Simulation summary

Q: What does DD-PBE0 on HSE06 geometries give for Ni on Ge's site in rutile GeO2 (P42/mnm) (charge -2, spin 1, about D2h symmetry, nucleus: Ge with 6 O at 1.80 to 1.93 Å, 3.43 Å from the atom with the most spin, mean of 4 alike)?
A: The ⁷³Ge quadrupolar coupling constant is 34.2 MHz and the atomic spin population (Voronoi partitioning) is 0.002 electrons.

Q: What does HSE give for a complex of substitutional Ge on the Al site and substitutional Ti on the Al site in wurtzite AlN (P63mc) (charge -1, spin 1/2, about Cs symmetry, nucleus: Ge with 3 N at 1.96 to 1.98 Å and 1 Ti at 2.62 Å, part of the defect, 2.62 Å from the atom with the most spin)?
A: The ⁷³Ge quadrupolar coupling constant is 68.5 MHz, the EFG asymmetry (Vxx − Vyy)/Vzz is 0.19, the atomic spin population (Voronoi partitioning) is 0.027 electrons, the spin-up minus spin-down s occupation in the atom's PAW sphere is -0.013 electrons, the l = 1 component of the spin population in the atom's PAW sphere is 0.003 electrons and the integrated d spin density inside the atomic PAW sphere is 0.006 electrons.

Q: What does DD-PBE0 on HSE06 geometries give for a complex of substitutional Ge on the Zr site and substitutional Hf on the Zr site in monoclinic ZrO2 (P21/c) (charge +1, spin 1/2, about C1 symmetry, nucleus: Ge with 6 O at 1.85 to 2.15 Å, part of the defect, 2.88 Å from the atom with the most spin)?
A: The ⁷³Ge quadrupolar coupling constant is -21.5 MHz and the atomic spin population (Voronoi partitioning) is -0.003 electrons.